Zr2FeCo3 (10-17) surface in R-3m
functional: r2SCAN
surface energy per unit area: 2.35 J/m²

CoNiSi (101) surface in Pnma
functional: r2SCAN
surface energy per unit area: 2.10 J/m²

ZrRhSb (110) surface in F-43m
functional: r2SCAN
surface energy per unit area: 1.70 J/m²

BaSrCaMoO6 (110) surface in F-43m
functional: r2SCAN
surface energy per unit area: 1.02 J/m²

CF4 (10-1) surface in C2/c, alt. termination
functional: r²SCAN+rVV10
surface energy per unit area: 0.12 J/m²

Mn3CoSi4 (3-1-21) surface in R3
functional: r2SCAN
surface energy per unit area: 1.81 J/m²

Sm2Pt3Ge5 in Ibam, (121) surface
functional: r2SCAN
surface energy per unit area: 1.01 J/m²

hexagonal MoP (10-11) surface
functional: r2SCAN
surface energy per unit area: 2.11 J/m²